Calculated properties

Calculations on Fe on Hf's site in HfSiO4 (space group I41/amd) (charge -1, spin 5/2, about D2d symmetry) with DD-PBE0 on HSE06 geometries yield a combined contribution of all iron atoms to the net spin magnetisation of 4.39 electrons, a combined contribution of all hafnium atoms to the net spin magnetisation of 0.01 electrons, a combined contribution of all oxygen atoms to the net spin magnetisation of 0.58 electrons and a combined contribution of all silicon atoms to the net spin magnetisation of 0.02 electrons.

Calculations on Al(CH3)3 on (CH3)3CN-precovered Mo(321) (3.0 (CH3)3CN/nm²) (lateral cell area: 1.67 nm²) with rev-vdW-DF2 (remark: it may split as it lands; the layer has a lower arrangement that the search missed; the search may have missed a lower arrangement of the layer) yield a d(Al_ads–Mo_surf), shortest of 2.70 Å, a d(C_ads–Mo_surf), shortest of 2.35 Å and a longest intra-adsorbate Al-C bond length of 2.16 Å.

With PBEsol on HSE06 geometries, we obtain for a B-on-N antisite in c-BN (charge +3, spin 1/2, about C1 symmetry, nucleus: B with 3 N at 1.52 to 1.57 Å and 1 B at 1.74 Å, 1.74 Å from the atom with the most spin) (remark: this charge is never the stable one) a ¹¹B Fermi contact term A_iso of 36.3 MHz, a b(¹¹B) (A∥ = a + 2b) of 16.0 MHz, a CQ(¹¹B) of 0.80 MHz and a Voronoi spin population of the atom of 0.167 electrons.

With PBEsol on HSE06 geometries, we obtain for Ni on Zr's site in monoclinic ZrO2 (space group P21/c) (charge 0, spin 1, about C1 symmetry, nucleus: O with 3 Zr at 2.05 to 2.20 Å, 4.08 Å from the atom with the most spin) (remark: a lower, rearranged state exists; not a gapped ground state in this method; the sign means little, as η is near 1) a ¹⁷O nuclear quadrupole coupling e²Qq/h of 0.96 MHz.